{"compound": "hexagonal Mo1 Si1 Ti1", "space_group": "P-62m, No. 189", "method": "RPBE", "E_f [eV atom⁻¹]": -0.6}
{"compound": "hexagonal Mo1 Sn1 Te4", "space_group": "P-6m2, No. 187", "method": "RPBE", "remark": "doubtful: it includes the strain energy of another functional's geometry", "E_f [eV atom⁻¹]": 0.0}
{"compound": "monoclinic ordered Hf0.25Ti0.75Si0.75Ge0.25", "space_group": "Pm, No. 6", "method": "GGA-PBEsol", "remark": "doubtful: it includes the strain energy of another functional's geometry", "E_f [eV atom⁻¹]": -0.8}
{"compound": "orthorhombic Br5 Cd1 Cl1 Cs2 Sn1", "space_group": "Amm2, No. 38", "method": "GGA-PBEsol", "E_f [eV atom⁻¹]": -1.4}
{"compound": "rhombohedral C3 Hf2 N1 Ti2", "space_group": "R-3m, No. 166", "method": "PET-OMat-S (machine-learned potential)", "E_f [eV atom⁻¹]": -1.2}
{"compound": "VReS2Te2", "space_group": "P-6m2", "method": "r2SCAN meta-GGA", "remark": "doubtful: it includes the strain energy of another functional's geometry", "E_f [eV atom⁻¹]": -0.4}
{"compound": "Al2B2As3P", "space_group": "P-6m2", "method": "r²SCAN+D3(BJ)", "E_f [eV atom⁻¹]": 0.4}
{"compound": "tetragonal As2 Mg4 Se1", "space_group": "P4/mmm, No. 123", "method": "PET-OMat-S (machine-learned potential)", "E_f [eV atom⁻¹]": -0.5}
{"compound": "trigonal Ag2 Au1 In1", "space_group": "P3m1, No. 156", "method": "RPBE", "E_f [eV atom⁻¹]": 0.0}
{"compound": "trigonal C1 Hf1 Si1 Sn1", "space_group": "P3m1, No. 156", "method": "rSCAN", "remark": "doubtful: it includes the strain energy of another functional's geometry", "E_f [eV atom⁻¹]": 0.5}
{"compound": "hexagonal Al1 S4 Ta1", "space_group": "P-6m2, No. 187", "method": "PBE+D3(BJ)", "E_f [eV atom⁻¹]": -0.9}
{"compound": "Ga2PAs", "space_group": "P3m1", "system": "P3m1 order with 33% unlike pairs", "method": "PET-OMat-S (machine-learned potential)", "E_f [eV atom⁻¹]": -0.4}
{"compound": "γ-cesium lead bromide", "method": "GGA-PBE", "E_f [eV atom⁻¹]": -1.4}
{"compound": "monoclinic Al1 B1 P2", "space_group": "C2/m, No. 12", "method": "PET-OMAD-S (machine-learned potential)", "remark": "doubtful: it includes the strain energy of another functional's geometry", "E_f [eV atom⁻¹]": -0.2}
{"compound": "rocksalt tin arsenide", "method": "GGA-PBEsol", "E_f [eV atom⁻¹]": -0.1}
{"compound": "orthorhombic Nb1 Zn2 Zr1", "space_group": "Amm2, No. 38", "method": "GGA-PBEsol", "remark": "doubtful: it includes the strain energy of another functional's geometry", "E_f [eV atom⁻¹]": 0.0}
{"compound": "WMoN2", "space_group": "P-3m1", "method": "GGA-PBEsol", "remark": "doubtful: it includes the strain energy of another functional's geometry", "E_f [eV atom⁻¹]": -0.7}
{"compound": "orthorhombic Li1 S1 Sc1 Te1", "space_group": "Pmm2, No. 25", "method": "GGA-PBEsol", "E_f [eV atom⁻¹]": -1.3}
{"compound": "trigonal Cr1 Li1 Te2", "space_group": "P-3m1, No. 164", "method": "PET-OMat-S (machine-learned potential)", "E_f [eV atom⁻¹]": -0.5}
{"compound": "monoclinic Hf1 Mo2 N4 W1", "space_group": "C2/m, No. 12", "method": "SevenNet-l3i5 (machine-learned potential)", "E_f [eV atom⁻¹]": -0.6}
{"compound": "Y2ScBN4", "space_group": "Pmm2", "method": "SCAN", "remark": "doubtful: it includes the strain energy of another functional's geometry", "E_f [eV atom⁻¹]": -1.1}
{"compound": "Hf4S2Se3Te3", "space_group": "P3m1", "method": "r2SCAN meta-GGA", "remark": "doubtful: it includes the strain energy of another functional's geometry", "E_f [eV atom⁻¹]": -1.2}
{"compound": "orthorhombic Hf2 In1 Li1 O6", "space_group": "Pmm2, No. 25", "method": "GGA-PBEsol", "E_f [eV atom⁻¹]": -2.7}
{"compound": "orthorhombic Br3 Cs1 Cu2", "space_group": "Cmcm, No. 63", "method": "AM05", "E_f [eV atom⁻¹]": -0.9}
{"compound": "cubic Ti2C (dititanium carbide)", "space_group": "Fd-3m, No. 227", "method": "r2SCAN meta-GGA", "remark": "doubtful: it includes the strain energy of another functional's geometry", "E_f [eV atom⁻¹]": -0.8}
{"compound": "YInGa2O6", "space_group": "R3", "method": "DFT-LDA", "E_f [eV atom⁻¹]": -2.4}
{"compound": "rhombohedral YFeO3 (yttrium orthoferrite)", "space_group": "R-3, No. 148", "method": "GGA-PBE", "E_f [eV atom⁻¹]": -2.4}
{"compound": "monoclinic Ge1 Hf3 O8", "space_group": "P2/m, No. 10", "method": "SCAN", "remark": "doubtful: it includes the strain energy of another functional's geometry", "E_f [eV atom⁻¹]": -3.3}
{"compound": "AgMg2InSe4", "space_group": "Cm", "method": "WC", "remark": "doubtful: it includes the strain energy of another functional's geometry", "E_f [eV atom⁻¹]": -0.8}
{"compound": "orthorhombic Ba3 O9 Sn1 Ti2", "space_group": "Cmm2, No. 35", "method": "GGA-PBEsol", "E_f [eV atom⁻¹]": -2.9}
{"compound": "rhombohedral C1 N1 Ti1 V1", "space_group": "R3m, No. 160", "method": "GGA-PBEsol", "E_f [eV atom⁻¹]": -1.2}
{"compound": "trigonal Al3 As1 N1 Sb1", "space_group": "P3m1, No. 156", "method": "r2SCAN meta-GGA", "E_f [eV atom⁻¹]": -0.3}